| Formula | Space group | System | Method | Hole eff. mass (directional harmonic avg.) [m0] | Energy relative to the unstrained structure [meV atom⁻¹] | Mean biaxial stress (tension positive) [GPa] |
|---|---|---|---|---|---|---|
| GaAlAs₂ | #8 | -1% (001) biaxial strain | PBEsol | 0.195 | 1.917 | -1.332 |